Computed values

Formula; Space group; System; Functional; Remark; Theoretical band gap [eV]
Al3Ga3Sb2As4; Pc; 2 + 2 superlattice; PBE0; doubtful: differences from other cells or methods may come from unequal k-meshes, smearings or other settings; 1.43